DFT (r2SCAN) predicts that Zr2Zn (I4/mmm) has a bulk modulus of 103 GPa. DFT (r2SCAN) predicts that In3Ni2Li3 (No. 160) has a net moment of 0.00 μB/atom.